Simulation summary

r2SCAN predicts that a Si dangling bond (backed by three C) with added NH2 near the interface of SiO2 on the polar faces of 4H-SiC (0.8 Å into the 4H-SiC from interface 1, the Si face, (0001), of 4H-SiC against SiO2) (remark: one site in one model; shallow levels aren't counted; a lower structure may be missing; the passivant also bonds to other atoms) has a stable charge state across the 4H-SiC band gap of 0.00 e.